| formula | symmetry | case | functional | result |
|---|---|---|---|---|
| rock salt ClCs | No. 225 | -2% biaxial strain in the (001) plane | PET-OMAD-S (machine-learned potential) | energy relative to the unstrained structure 4.223 meV per atom; mean biaxial stress (tension positive) -0.879 GPa |
| Al<sub>2</sub>GaIn<sub>2</sub>P<sub>5</sub> | No. 160 | - | GFN1-xTB (tight binding) | lowest Γ-point phonon frequency excluding acoustic modes (imaginary reported as negative) 37.81 cm-1 |
| ORu<sub>3</sub> | No. 163 | - | PBEsol | theoretical density 10.95 g cm⁻³; mean NN distance 2.225 Å; unit-cell parameter a 4.630 Å; c-axis lattice parameter 10.43 Å; ⟨d<sub>NN</sub>⟩ (Ru site, 2-fold coordination) 2.228 Å |
| AlLaO<sub>3</sub> | No. 140 | - | MS2 | directional harmonic mean hole mass ⟨1/m<sub>h</sub>*⟩⁻¹ 1.401 mₑ |